DFT results

crystal	space group	case	functional	result
V5O6	P-1	element: Li	r²SCAN	average binding energy per Li atom in the voids 1.35 eV; V_avg for Li intercalation 1.35 V; volume expansion upon Li insertion 1.5 %; decomposition energy after filling with lithium (negative if stable) 15 meV per atom; max. Li insertion strain (fully filled) 2.0 %
trilithium niobate	C2/m, monoclinic	element: Li	r²SCAN	average binding energy per Li atom in the voids -0.24 eV; V_avg for Li intercalation -0.24 V; volume expansion upon Li insertion 4.3 %; incorporated Li content x (atoms/f.u.) 0.5; decomposition energy after filling with lithium (negative if stable) 71 meV per atom
NbTa2O8	P2, monoclinic	element: Li	r²SCAN	average binding energy per Li atom in the voids 4.02 eV; V_avg for Li intercalation 4.02 V; volume expansion upon Li insertion -4.5 %; incorporated Li content x (atoms/f.u.) 1; decomposition energy after filling with lithium (negative if stable) 35 meV per atom